{"compound": "CdTe", "system": "phosphorus–hydrogen complex (P_{Te}–H_{i}), charge 0, atom: Te with 4 Cd at 2.77 to 2.87 Å, 3.9 Å from the defect", "method": "r2SCAN", "ground-state q_Bader(Te) [e]": -0.59, "Te Bader charge variation ΔQ with respect to the perfect lattice [e]": 0.01}